Simulation summary

formula & space group & system & method & remark & result \\
\hline
Pb8Se5S & C2/m & - & SevenNet-l3i5 (machine-learned potential) & - & compression modulus 31 GPa \\
copper germanium sulfide & #44 & silicon-for-germanium substitution, 1 in every 5 substituted & r²SCAN+D3(BJ)-ATM & - & DOS within ~0.4 eV of E$_{F}$ 0.110 states/eV per atom \\
orthorhombic copper germanium selenide & #44 & silicon-for-copper substitution, 1 in every 10 substituted & HSE06 & doubtful: the average over energy may be far from the value at the Fermi level itself, and can even change the other way & DOS within ~0.4 eV of E$_{F}$ 0.098 states/eV per atom \\
Fe$_{4}$CoAl$_{2}$ & #166 & - & PBEsol & - & DOS within ~0.2 eV of E$_{F}$ 0.887 states/eV per atom; DOS spin polarization near E$_{F}$ 16.61 %; G$_{H}$ 95.61 GPa; isotropic Young's modulus in the Voigt–Reuss–Hill (VRH) scheme 243.6 GPa; elastic tensor component C$_{11}$ 352.3 GPa; elastic tensor component C$_{12}$ 107.5 GPa \\
Co6Ga5Ge & Cmmm & - & HSE06 & - & calculated VBM–CBM gap 0.00 eV \\
(010) SnGe$_{3}$ surface & #44 & slab thickness 20.5 Å, H-passivated & PBEsol & - & DOS within ~0.2 eV of E$_{F}$ 0.040 states/eV per atom \\
MgVO$_{3}$ & #63 & palladium-for-magnesium substitution, 1 in every 6 substituted & r²SCAN & - & maximum local spin moment 0.788 μ_B \\
NbMo$_{2}$Pt & #40 & - & MS1 & - & DOS within ~0.2 eV of E$_{F}$ 1.112 states/eV per atom \\
(100) NaMg$_{2}$AlS$_{4}$ surface & #121 & 12.0 Å slab & PBEsol & - & E$_{vac}$ − E$_{CBM}$ 3.95 eV \\
MgZn$_{2}$S$_{3}$ & #119 & arsenic-for-sulfur substitution (next to 4 Zn), 6.67% As-doped & r²SCAN & - & unit cell dimension a 3.910 Å; length of lattice vector c 16.33 Å; average distance from the dopant site to its 4 nearest neighbors 2.431 Å; ΔV/V (per-atom volumes) 1.156 % \\
ZrPd$_{6}$Bi & #123 & - & r²SCAN+SOC & - & DOS within ~0.4 eV of E$_{F}$ 0.405 states/eV per atom \\
ScHfCo2 & P4/mmm & (110) surface, 8.8 Å film & MS1 & - & work function Φ 4.04 eV \\
K$_{4}$MgCdSn$_{2}$ & #187 & - & MS1 & - & calculated E$_{gap}$ (HOMO-LUMO) 0.000 eV \\
Zr$_{2}$V$_{3}$Ir & #194 & neutral vacancy on the zirconium sublattice, supercell size: 36 atoms & HSE06 & - & DOS within ~0.4 eV of E$_{F}$ 0.764 states/eV per atom \\
Ba2NH & P-3m1 & (11-20) surface, 7.7 Å film & SCAN & - & calculated lowest direct band-gap energy E$_{dir}$ 0.712 eV \\
SrPtCuAs$_{2}$ & #129 & - & HSE06 & - & DOS within ~0.4 eV of E$_{F}$ 0.228 states/eV per atom \\